Q: What does DFT (r2SCAN) give for an H atom (neighbours Ga at 1.65 Å (which has 3 O), In at 1.96 Å (3 O); nearest O at 2.78 and 2.80 Å) at an O vacancy holding one H (charge -1; as H on metal; the missing O was bonded to 2 In and 1 Ga; nearest metals Ga at 1.9 Å, In at 2.0 Å, In at 3.1 Å, Zn at 3.1 Å and In at 3.8 Å) in low-density amorphous InGaZnO4 (4.75 g/cm³) (remark: such values missed their lab check, which had only other elements; a learned potential made the glass; it may ionize in a larger cell; metals trap two of the electrons, and in HSE06 such forms are almost never as stable as charge +1)?
A: The quadrupole coupling C_Q of ²H is 0.056 MHz and the field-gradient asymmetry η is 0.56.